r2SCAN meta-GGA predicts that ordered Ge0.5Si0.5O2 (Pmma) has a formation energy from the elements of -2.3 eV atom⁻¹.
MACE-MPA-0 (machine-learned potential) gives Cs2AgBiCl6 (caesium silver bismuth chloride) (P4/mmm) a second-order elastic constant C44 of 2.35 GPa and a polycrystalline Poisson's ratio ν (Hill average) of 0.319.
HSE06@PBE predicts that In2Al5BN8 (P3m1) has a computed Eg of 2.1 eV.
r2SCAN meta-GGA predicts that Hf3Si3N8 (P-6) has an electron effective mass m* of 0.44 m0.